First-principles data

compound & case & theory & remark & result \\
\hline
bare molybdenum(110) & reaction EtOH → OEt* + H* (by O-H scission; EtOH = ethanol), 1.12 nm² periodic slab model & RPBE//r²SCAN+rVV10 & not checked against measurements & reaction energy to the adsorbed products, relative to the separated reactants -1.47 eV \\
clean TiN(100) & reaction SiMe2Cl2 → SiMe2Cl* + Cl* (SiMe2Cl2 = dichlorodimethylsilane), 1.16 nm² periodic slab model & r²SCAN+rVV10 & not checked against measurements & reaction energy to the adsorbed products, relative to the separated reactants -1.73 eV \\
dissociation of adsorbed BHF into adsorbed BH and F on Rh(211) & - & r²SCAN+rVV10//rev-vdW-DF2 & not checked against measurements; the slab's lower magnetic state isn't used & ΔE of reaction with adsorbates at infinite separation -0.70 eV \\
Si(100)-(2×1), OH + H on every dimer, non-alternating (all OH on the same side of the dimer row) & reaction O-H* + O-Si(SiCl3)Cl2* → (O)2Si(SiCl3)Cl* + HCl (later ligand exchange; following O-H* + Si2Cl6 → O-Si(SiCl3)Cl2* + HCl; the grafted Si is bonded to one O of the surface; SiCl3 = trichlorosilyl), 1.18 nm² simulation cell & rev-vdW-DF2//r²SCAN+rVV10 & not checked against measurements; may be largely strain & overall reaction energy, products separated 0.54 eV; reaction energy to the adsorbed products, before desorption 0.79 eV \\
surface reaction Al(N(CH3)2)Br(ads) → Al(N(CH3)2)(ads) + Br(ads) on Al3Sc(111) with Al/Sc termination & - & r²SCAN+rVV10//rev-vdW-DF2 & this method puts whole depositions too far uphill & ΔE of reaction with adsorbates at infinite separation 0.15 eV \\
dissociation of adsorbed CF2C(O)O into adsorbed CFC(O)O and F on Ir(111) & - & rev-vdW-DF2 & not checked against measurements & ΔE of reaction with adsorbates at infinite separation -0.05 eV \\
surface reaction Si3H8* → SiH3SiH2SiH2* + H* on the Si-terminated PtSi(011) surface (axes b < a < c) & - & rev-vdW-DF2 & not checked against measurements & ΔE of reaction with adsorbates at infinite separation -1.37 eV \\
amorphous SiO2 surface bearing 4.1 OH groups per nm² & reaction [C2F3O2]* + MoO2Cl2 → Cl* + [C2F3O2]MoO2Cl at a full inhibitor layer of CF3COOH (bound by CF3COOH + OH* → C2O2F3* + H2O; 3.4 per nm²), less one molecule per cell,, 1.45 nm² periodic slab model & optB88-vdW//r²SCAN+rVV10 & not checked against measurements; one patch of a glass that a learned potential made; the slab has a lower form & reaction energy to the adsorbed products, relative to the separated reactants -0.05 eV; overall reaction energy, separated reactants to separated products 0.62 eV \\
SiH3N(CH3)2(ads) → SiH2N(CH3)2(ads) + H(ads) on HfSi(210) (Si termination, b < c < a setting) & - & optB88-vdW//rev-vdW-DF2 & not checked against measurements & ΔE of reaction with adsorbates at infinite separation -0.17 eV \\
bare cobalt(0001) & reaction [C4H9S]* + HfCl4 → Cl* + [C4H9S]HfCl3 at a full inhibitor layer of butanethiol (bound by BuSH → C4H9S* + ½ H2; 6.1 per nm²), 1.47 nm² periodic slab model & r²SCAN+rVV10 & not checked against measurements; the separated products may be too high & overall reaction energy, separated reactants to separated products 0.98 eV \\
decomposition of adsorbed cyclo[CH2CH2CHCHCH] to adsorbed cyclopentadiene and an adsorbed hydrogen atom on the Al/Ir-terminated (110) face of IrAl & - & RPBE//rev-vdW-DF2 & not checked against measurements & ΔE of reaction with adsorbates at infinite separation -0.48 eV \\
reaction Ru(acac)2* + H* → Ru(acac)* + Hacac* on Al-terminated RuAl(100) & Hacac: acetylacetone (enol), acac: acetylacetonate & rev-vdW-DF2 & this method puts whole depositions too far uphill & ΔE of reaction with adsorbates at infinite separation 0.48 eV \\
SiI2CH2CHCH2 dissociation into CH2CHCH2 and SiI2 on the Si-terminated (011) surface of MnP-type RhSi (lattice axes b < a < c) & - & r²SCAN+rVV10//rev-vdW-DF2 & not checked against measurements & ΔE of reaction with adsorbates at infinite separation -0.09 eV \\
the reaction SiOH* → OH* + Si* on Ru(10-11) & - & rev-vdW-DF2 & not checked against measurements & ΔE of reaction with adsorbates at infinite separation 0.40 eV \\
dissociation of adsorbed cyclo[C(CH2CH3)(SiH3)CHCHCHCH] into cyclo[C(CH2CH3)(SiH2)CHCHCHCH]* and H* on Ni/Si-terminated NiSi(111) & - & optB88-vdW//rev-vdW-DF2 & not checked against measurements & ΔE of reaction with adsorbates at infinite separation -0.78 eV \\
hydroxylated (-111) surface of monoclinic HfO2, bearing 2.3 terminal and 2.3 bridging OH groups per square nanometre & reaction O-H* + O-Hf(NEtMe)3* → (O)2Hf(NEtMe)2* + HNEtMe (later ligand exchange; following O-H* + Hf(NEtMe)4 → O-Hf(NEtMe)3* + HNEtMe; the grafted Hf is bonded to two O of the surface), 1.31 nm² simulation cell & rev-vdW-DF2//r²SCAN+rVV10 & not checked against measurements & overall reaction energy, products separated 1.32 eV; reaction energy to separated products at the most favourable site found 0.78 eV; reaction energy to the adsorbed products, before desorption 0.56 eV; energy required to desorb the gaseous product 0.76 eV \\
amorphous TiO2 surface bearing 4.1 OH groups per nm² & reaction C4H12NOSi* + H2O → C4H13NOSi + OH* at a full inhibitor layer of bis(dimethylamino)dimethylsilane (bound by SiMe2(NMe2)2 + H* → SiC4H12N* + C2H7N; 2.0 per nm²), 1.46 nm² periodic slab model & optB88-vdW//r²SCAN+rVV10 & r2SCAN+rVV10 missed its lab check on layers' densities and losses; one patch of a glass that a learned potential made & reaction energy to the adsorbed products, relative to the separated reactants -0.44 eV; overall reaction energy, separated reactants to separated products 1.24 eV; energy of desorption of the volatile product 1.68 eV \\
amorphous-like RuO2 layer on Ru(0001) with 3.8 surface OH per nm² (modelling Ru's native oxide) & reaction MoOF4 → MoOF3* + F*, 1.57 nm² periodic slab model & optB88-vdW//r²SCAN+rVV10 & not checked against measurements; its electronic state is in doubt; one patch of a glass that a learned potential made & reaction energy to the adsorbed products, relative to the separated reactants -0.99 eV \\
Cu2O(100) with a bridging OH density of 5.6 nm⁻², as a model of the native oxide on Cu & reaction Ru(EtCp)2 → C14H17Ru* + H* (by C-H scission, and then H2O leaves to the gas; Ru(EtCp)2 = bis(ethylcyclopentadienyl)ruthenium) at a full inhibitor layer of (dimethylamino)trimethylsilane (bound by SiMe3(NMe2) + H* → SiC3H9* + C2H7N; 2.8 per nm²), 1.43 nm² periodic slab model & optB88-vdW//r²SCAN+rVV10 & not checked against measurements; a surface atom is drawn up, over an unknown barrier & reaction energy to the adsorbed products, relative to the separated reactants 1.55 eV; overall reaction energy, separated reactants to separated products 2.86 eV \\
Mo(C6H6)2-treated amorphous Al2O3 (7.2 OH/nm², Mo(C6H6) adsorbed, C6H6 released) & reaction Mo(C6H6)* + H2 → Mo(H2)* + C6H6 (with the co-reactant's H-H bond parted), 1.11 nm² periodic slab model & rev-vdW-DF2//r²SCAN+rVV10 & not checked against measurements; one patch of a glass that a learned potential made; the precursor's own reaction is doubtful; the slab has a lower form & overall reaction energy, separated reactants to separated products 1.64 eV \\
the reaction Al(CH3)I2* → AlI2* + CH3* on Al-terminated θ-CuAl2(001) & - & optB88-vdW//rev-vdW-DF2 & this method puts whole depositions too far uphill & ΔE of reaction with adsorbates at infinite separation 0.08 eV \\
reaction Mo(CH3NCH2)* → Mo* + CH3NCH2* on Si-terminated hexagonal MoSi2(10-11) & - & r²SCAN+rVV10//rev-vdW-DF2 & this method puts whole depositions too far uphill & ΔE of reaction with adsorbates at infinite separation 0.38 eV \\
dissociation of cyclo[C(CH2CH3)CH2CH2CH2CH]* into cyclo[C(CH2CH3)CH2CH2CHCH]* and H* on the Si-terminated IrSi(011) surface (axes b < a < c) & - & rev-vdW-DF2 & not checked against measurements & ΔE of reaction with adsorbates at infinite separation -0.28 eV \\
amorphous SiOCN network in which 11% of the atoms are hydrogen (simulation cell Si40O40N18C10H14) & reaction Si-O + H2 → Si-H + H-O of one molecule with one Si-O bond, at one 1.66 Å bond picked for a low product, with the attacked Si bonded to 2 O, 1 N and 1 C, and the leaving O to 2 Si at an angle of 172° to the bond & PBE0-D3(BJ) on r²SCAN+rVV10 geometries & the same calculation in r2SCAN+rVV10 missed its lab check on reaction energies; the glass is a bond-switching model & E(product) − E(empty glass) − E(free molecule) -0.18 eV \\
reaction Ti(CH3)* + H* → Ti* + CH4* on Si-terminated TiSi(210) (axes b < c < a) & - & r²SCAN+rVV10//rev-vdW-DF2 & this method puts whole depositions too far uphill & ΔE of reaction with adsorbates at infinite separation 0.26 eV \\
CCHC_ads → CHC_ads + C_ads on TiSi2(131) (C54 structure, Si/Ti termination, a < b < c) & - & r²SCAN+rVV10//rev-vdW-DF2 & not checked against measurements; the surface itself rearranges & ΔE of reaction with adsorbates at infinite separation 0.60 eV \\
amorphous Ta2O5 surface bearing 4.7 OH groups per nm² & reaction O-H* + Hf(NO3)4 → O-Hf(NO3)3* + HNO3, 1.27 nm² periodic slab model & ωB97M-V//r²SCAN+rVV10 & not checked against measurements; one patch of a glass that a learned potential made; the slab has a lower form & reaction energy to the adsorbed products, relative to the separated reactants -1.24 eV; overall reaction energy, separated reactants to separated products -0.89 eV; energy of desorption of the volatile product 0.35 eV \\
dissociation of adsorbed CH3CH(CH3)NCH into adsorbed CH3CH(CH3)NC and H on Ni(111) & - & rev-vdW-DF2 & not checked against measurements & ΔE of reaction with adsorbates at infinite separation -0.18 eV \\
the reaction CHOH* → CH* + OH* on Si-terminated Mo5Si3(110) & - & optB88-vdW//rev-vdW-DF2 & not checked against measurements & ΔE of reaction with adsorbates at infinite separation -1.51 eV \\
the reaction MoF5* + H* → MoF4* + HF* on Si-terminated Mo3Si(110) & - & RPBE//rev-vdW-DF2 & this method puts whole depositions too far uphill; a bond is so stretched that an adsorbate may be little more than its pieces & ΔE of reaction with adsorbates at infinite separation -0.04 eV \\
*NHN → *N2 + *H on the Hf/N-terminated HfN(100) facet & - & optB88-vdW//rev-vdW-DF2 & not checked against measurements; the program warned about an electronic state & ΔE of reaction with adsorbates at infinite separation -0.29 eV \\
Cl-terminated Ge(100)-(2×1), one Cl per dimer atom & etch step (*Ge)GeCl3 → *GeCl + GeCl2(g) (GeCl2 leaving; once the site has reacted with 2 HCl), in-plane supercell area: 1.28 nm2 & rev-vdW-DF2//r²SCAN+rVV10 & r2SCAN+rVV10 missed its lab check on desorption; includes the strain of a crowded layer & ΔE_rxn including desorption of the products 0.30 eV; E_des(product) 0.37 eV \\